[BLYP] monoclinic Rb3Nb2AsSe11 (space group Cc, no. 9) (remark: it relaxed far from the starting structure): cell length a = 16.046 Å, b-axis lattice constant = 14.471 Å, c-axis lattice parameter = 10.610 Å, beta = 97.91 °